Calculated properties

formula	space group	case	method	remark	result
N on O's site in a stack of amorphous HfO2 between Ti3AlC(001) electrodes	-	8.8 Å from the electrode's outer plane at interface 1, in the amorphous HfO2, at a site bonded to 3 Hf, 7.2×10¹³ per cm²	LAK	one site in one model	defect charge state in electronic equilibrium with the electrode -1 e; number of electrons donated to the metal gate by the defect, Bader partitioning -0.17; atoms-in-molecules (AIM) net charge on the nitrogen atom -1.82 e
amorphous InGaZnO4 cooled from the melt at 270 K/ps	-	O atom (bonded to 2 In and 1 Zn; 3.16 Å from the defect) at an O vacancy (charge 0; the missing O was bonded to 2 In and 1 Ga; nearest metals In at 1.7 Å, In at 2.1 Å, Ga at 2.4 Å, Ga at 3.1 Å and Ga at 3.4 Å)	HSE06 on r²SCAN geometries	such values missed their lab check; a learned potential made the glass; the structure isn't a minimum in HSE06	¹⁷O quadrupole coupling C_Q (eQV_zz/h) 5.83 MHz
Mg-doped layered hexagonal ZnO (33.3% of cation sites, layers held flat)	-	in-plane cell vectors of the wurtzite phase's (0001) plane scaled by +3% biaxial strain, one special quasi-random Zn32Mg16O48 cell	HSE06 on r²SCAN+rVV10 geometries	not checked against measurements	valence-band maximum (VBM) position vs. that of the WZ film, with energies lined up at the anions 0.22 eV; anion-aligned CBM shift from the wurtzite film 0.44 eV
gaseous ReS2	-	name: rhenium disulfide	ωB97M-V//ωB97X-D3(BJ)	-	anion relaxation energy (E_relaxed − E_neutral geometry) -0.10 eV
a rearranged form of amorphous Si3N4 with NH2 and NH, after replacing 0.9 NH2 per nm² by Br	-	1.16 nm² cell	r²SCAN+rVV10	one patch of a glass that a learned potential made	modification-induced vacuum level shift, measured against the potential deep inside the slab 0.35 eV
amorphous In-Ga oxide (In:Ga = 1:2)	-	In atom (bonded to 6 O; 2.52 Å from the defect) at an O vacancy (charge +2; the missing O was bonded to 4 In; nearest metals In at 2.0 Å, In at 2.2 Å, In at 2.5 Å, Ga at 3.2 Å and In at 3.5 Å)	HSE06 on r²SCAN geometries	such values missed their lab check, which had only other elements; a learned potential made the glass; includes a lasting rearrangement of the glass; the sign means little, as η is near 1	¹¹⁵In nuclear quadrupole coupling constant (C_Q) -299 MHz
gas-phase reaction ZrCp2Me2 + NH3 → ZrCpMe2(NH2) + CpH	-	-	transition-state theory on CCSD(T)//PBE0-D3(BJ)	not checked against measurements; the barrier from the reactants' complex may be much higher	log10 of the pseudo-first-order rate constant in s⁻¹ at 100 Pa of co-reactant and 200 °C -14.9; log10 of the pseudo-first-order rate constant in s⁻¹ at 100 Pa of co-reactant and 300 °C -11.8; log10 of the pseudo-first-order rate constant in s⁻¹ at 100 Pa of co-reactant and 400 °C -9.6
the gas-phase reaction Mo(CO)5 + SiF(OH)(OSiH3)2 → MoH(OSiF(OSiH3)2)(CO)5	-	second reactant: a molecular model of a silanol beside a fluoride; surface modeled: silica	transition-state theory with Eckart tunneling on ωB97M-V//ωB97X-D3(BJ)	not checked against measurements	log10 of the per-collision reaction probability at 100 °C in the high-pressure limit -15.7; log10 of the per-collision reaction probability at 200 °C in the high-pressure limit -14.0; log10 of the per-collision reaction probability at 300 °C in the high-pressure limit -12.8; log10 of the per-collision reaction probability at 400 °C in the high-pressure limit -11.9
gas-phase dissociative electron attachment e⁻ + InH(OEt) → In(OEt) + H⁻	-	-	B2GP-PLYP-D3(BJ)//ωB97X-D3(BJ)	not checked against measurements	reaction threshold energy from thermochemistry at 0 K 0.23 eV
Si(100)-(2×1):H (one H on each dimer atom) with 6.8 H per nm² replaced by Br	-	removal of one surface atom as SiBr(g), periodic surface cell, 1.18 nm² in area	rev-vdW-DF2//r²SCAN+rVV10	not checked against measurements; an upper bound	lowest removal energy found among the sites, with any ligands supplied by the surface 5.69 eV
6-cation-layer unsupported (112) slab of anatase TiO2 (space group I41/amd)	-	surface excess of 1 O per 29 Å² on each side, as peroxo species	r²SCAN+rVV10	not checked against measurements; the k-mesh can miss a band edge	ionization energy averaged over both surfaces 8.04 eV; mean electron affinity of the two faces 5.49 eV; calculated bandgap energy (counting any surface states) 2.56 eV
gaseous Fe(dmamp)2	-	dmamp: 1-dimethylamino-2-methyl-2-propoxo	ωB97M-V//PBE0-D3(BJ)	a ground state's spin is unsure	relative energy of the triplet spin state with respect to the quintet 12.9 kJ mol⁻¹; energy of the broken-symmetry singlet relative to the quintet 64.3 kJ/mol
monolayer MoS2 with an adsorbed Pd_4 cluster	-	lowest total energy among the structures sampled, no cluster-surface reaction	HSE06+D3(BJ)//r²SCAN+rVV10	the same calculation in r2SCAN+rVV10 missed its lab check	island binding energy per atom with respect to well-separated adatoms (> 0 if bound) 0.19 eV; average binding energy per atom of the supported cluster, free-atom reference (positive = bound) 2.46 eV; dissociation energy into adsorbed 2-atom and 2-atom clusters 0.53 eV
gas-phase reaction SiH4 → SiH2 + H2	-	-	r²SCAN-D4//PBE0-D3(BJ)	the same calculation in ωB97M-V missed its lab check; the saddle lies below the separated products	single-step enthalpy barrier at 298 K 218.6 kJ mol⁻¹
amorphous Al2O3 surface with an F coverage of 7.2 nm⁻²	-	reaction Al* + F* + HI(g) → AlI* + HF(g) at a top Al atom (originally bonded to 2 O and 2 F), periodic surface cell, 1.11 nm² in area	rev-vdW-DF2//r²SCAN+rVV10	not checked against measurements; one patch of a glass that a learned potential made; the surface is metastable, as it has a lower form	ΔE of ligand uptake 0.38 eV
Ru(0001)-(2×2) with 0.25 ML of O in hcp sites	-	surface Ru atom (bonded to O and 9 Ru, and to Cl of the adsorbate; 1.1 Å below the adsorbate-free surface's top heavy atom; one of 2 alike) beside intact adsorbed BCl3, surface concentration Γ = 0.99 nm⁻²	r²SCAN on r²SCAN+rVV10 geometries	at best metastable, as a reacted form is lower	initial-state Bader charge of Ru (no core hole) 0.32 e; final-state partial charge on Ru from Bader analysis, including the charge of the core hole 0.00 e
amorphous In-Ga-Zn oxide (In:Ga:Zn = 3:1:1)	-	O atom (of a hydroxyl; neighbours In at 2.13 Å (which has 6 O), In at 2.35 Å (6 O), In at 2.63 Å (6 O); H at 0.991 Å; 0.99 Å from the defect) at an O vacancy holding two H (charge +2; as one H on metal and a hydroxyl; the missing O was bonded to 3 In; nearest metals In at 1.8 Å, In at 2.5 Å, In at 2.7 Å, Zn at 3.3 Å and In at 3.5 Å)	r²SCAN ΔSCF	a learned potential made the glass; without the cell's charged background, about 0.2 eV higher per unit of positive charge	O 1s core-level shift (CLS) from the mean O binding energy in the pristine film 0.53 eV
amorphous Ga-Zn oxide (Ga:Zn = 5:1)	-	H atom (neighbours Ga at 1.65 Å (which has 3 O), Ga at 1.97 Å (4 O); nearest O at 2.53 and 2.53 Å) at an O vacancy holding one H (charge 0; as H on metal; the missing O was bonded to 2 Ga and 1 Zn; nearest metals Ga at 1.8 Å, Zn at 2.0 Å, Ga at 2.2 Å, Ga at 2.6 Å and Ga at 2.8 Å)	LAK on r²SCAN geometries	not checked against measurements; a learned potential made the glass; this form is never the stable one in HSE06	isotropic ¹H HFCC 110 MHz; A_min(¹H) (hyperfine principal value of smallest magnitude) 105 MHz; ¹H HFCC (intermediate-magnitude principal component) 108 MHz; strongest principal hyperfine coupling to the hydrogen-1 nucleus 117 MHz
amorphous SiO2 with 4.1 OH per nm²	-	reaction [C2H3O2]* + AlMe2(OiPr) → Me* + [C2H3O2]AlMe(OiPr) (AlMe2(OiPr) = isopropoxodimethylaluminium) at a full inhibitor layer of acetic acid (bound by AcOH + OH* → C2H3O2* + H2O; 3.4 per nm²), less one molecule per cell,, 1.45 nm² cell	rev-vdW-DF2//r²SCAN+rVV10	not checked against measurements; one patch of a glass that a learned potential made; the slab has a lower form	energy of the adsorbed products relative to the separated reactants -1.84 eV; energy of the separated products relative to the separated reactants -1.07 eV
Gd-substituted wurtzite GaN (16.7% cation-site substitution)	-	(0001) film with εxx = εyy = -3% in the film plane, one Ga40Gd8N48 SQS supercell, all dipoles reversed together via the layered hexagonal structure	r²SCAN	not checked against measurements	ferroelectric switching barrier 522.4 meV per formula unit; energy of the switched state relative to the initial state, with the dopant sites unchanged 6.1 meV per formula unit
Ir(CH2CHCH) on Ir(211)	-	-	rev-vdW-DF2	-	shortest adsorbate-surface Ir-Ir bond length 2.60 Å; closest C(ads)–Ir(surf) contact 2.08 Å; r_max(C–H), adsorbate-internal bonds 1.10 Å; r_max(Ir–C), adsorbate-internal bonds 2.25 Å; r_max(C–C), adsorbate-internal bonds 1.49 Å
theta-CuAl2	-	Zn-for-Al substitution	GGA-PBEsol	not checked against measurements	relaxation volume ΔV_rel -1.2 Å3; rate of change of formation energy with (001) in-plane biaxial tensile strain -8 meV/%; slope of defect formation energy vs. axial tensile strain, uniaxial stress in the [100] direction -3 meV/%
gaseous ZnF2	-	name: zinc difluoride	ωB97M-V//ωB97X-D3(BJ)	-	F 2p character of the orbital vacated on vertical ionization 91 %; Zn 3d character of the orbital vacated on vertical ionization 8 %; r.m.s. radius of the orbital that loses an electron on vertical ionisation 1.8 Å
an adlayer of OH on Si-terminated IrSi(011) (axes b < a < c)	-	1.57 nm² cell	rev-vdW-DF2	the surface itself rearranges; at best metastable in rev-vdW-DF2; lies above a mixture of thinner and denser layers in rev-vdW-DF2; may be far too high, as forms that rebuild the surface were set aside	work function Φ at 7.6 nm⁻² 5.19 eV; Bader net charge per adsorbed species (mean) at 7.6/nm² -0.77 e
isolated C⁰–Ag⁰ atom pair	-	collision: head-on, energy: CM frame, electronic state: lowest found	scalar-relativistic CCSD(T)	not checked against measurements	internuclear separation at closest approach for E = 1000 eV 0.4127 Å; internuclear separation at closest approach for E = 3000 eV 0.2656 Å
B-Nb2O5	No. 15	Si in an interstitial position	r²SCAN	a lower state may be missing	unpaired-electron count n_unp at a net charge of +4 0.0; unpaired-electron count n_unp at a net charge of +3 1
amorphous Al2O3 between Mo(110) electrodes with 6.2 more O per nm²	-	Al atom (bonded to 4 O at 1.77 to 1.82 Å; 2.1 Å from the defect's centre; 2.5 Å into the amorphous Al2O3 from the electrode's outer plane) at an O vacancy (3.9 Å into the amorphous Al2O3 from the electrode's outer plane) in a stack	LAK ΔSCF on r²SCAN geometries	atoms' shifts narrowly missed their lab check; one small model of the interface; the stack has a lower, rebuilt form; includes a wider rearrangement of the stack; the shift's zero is unsure by a few tenths of an eV; the frozen core made Al's shifts 12% off in test molecules	ΔEB(Al 2p) relative to the mean EB 3 to 5.5 Å from the metal in amorphous Al2O3 without the defect -0.61 eV
clean Mo(110)	-	Cl atom (bonded to Ti, and to 3 Mo of the surface; one of 2 alike) of intact adsorbed TiCl4, surface concentration Γ = 0.89 nm⁻²	RPBE ΔSCF on r²SCAN+rVV10 geometries	its lab check passed, but had no case like this; partly dissociated, with a bond stretched by over 18%; at best metastable, as a reacted form is lower	binding energy Eb of the chlorine 2p3/2 level with respect to the Fermi energy after calibration to one experimental line 199.57 eV
gaseous Al(SiH3)3⁺	-	doublet, cation of: tris(silyl)aluminium	ωB97X-D3(BJ)	-	charge on the Al atom from Hirshfeld population analysis (HPA) 0.46 e; least positive Hirshfeld charge on one silyl ligand 0.11 e; most positive Hirshfeld charge on one silyl ligand 0.22 e; Hirshfeld spin population ρ_spin(Al) 0.30; lowest Hirshfeld spin population on one silyl ligand 0.01; highest Hirshfeld spin population on one silyl ligand 0.35
Si2Cl6 surface species on NiSi(010) with Ni and Si in the outermost layer (axis lengths b < a < c)	-	-	r²SCAN+rVV10//rev-vdW-DF2	the same calculation in rev-vdW-DF2 missed its lab check on binding energies	harmonic Gibbs free energy of adsorption at 10 Pa and 200 °C 0.67 eV; harmonic Gibbs free energy of adsorption at 10 Pa and 300 °C 0.93 eV; harmonic Gibbs free energy of adsorption at 10 Pa and 400 °C 1.19 eV
clean Pt(111)	-	surface Pt atom (bonded to 9 Pt, and to Ru of the adsorbate; level with the adsorbate-free surface's top heavy atom) beside the adsorbed product of the step Ru(dmbd)(CO)3 → C9H9O3Ru* + H* (Ru(dmbd)(CO)3 dissociates at a C-H bond of one of the diene's methyls; dmbd = 2,3-dimethylbutadiene), surface concentration Γ = 0.94 nm⁻²	PBEsol ΔSCF on r²SCAN+rVV10 geometries	its lab check passed, but had no case like this; the program warned about the relaxation's electronic state; the product may have lower forms	binding energy Eb of the platinum 4f7/2 level with respect to the Fermi energy after calibration to one experimental line 70.88 eV; platinum 4f7/2 core-electron binding energy shift (ΔCEBE) from the same level in the substrate -0.18 eV
YRhGa	No. 62	r2SCAN cell and atomic positions, with c > a > b	LAK + Boltzmann transport with a constant relaxation time	the same calculation in r2SCAN missed its lab check on Hall coefficients for a constant mean free path; so anisotropic that a polycrystal's value can lie far from the mean	low-field Hall coefficient R0 for H ∥ a at T = 295 K 4.94 ×10⁻¹⁰ m³/C; ordinary RH at 295 K (H ∥ b, low-field limit, negative if electron-like) -9.32 ×10⁻¹⁰ m³/C; low-field ordinary RH (295 K, H ∥ c) 3.46 ×10⁻¹⁰ m³/C; directionally averaged low-field Hall coefficient R0 at T = 295 K -0.308 ×10⁻¹⁰ m³/C